Simulation summary

| Compound | Case | Method | Remark | e33 [C m⁻²] | e31 [C m⁻²] | e15 [C m⁻²] | Effective thin-film piezoelectric coefficient e31,f [C m⁻²] |
|---|---|---|---|---|---|---|---|
| lutetium-doped wurtzite Al₀.₈₃Sc₀.₁₇N (8.33% of cation sites) | no applied stress, one SQS realization with cell contents Al₃₆Sc₈Lu₄N₄₈, uniformly poled (one domain) | HSE06 | not checked against measurements | 2.19 | -0.72 | -0.28 | -1.85 |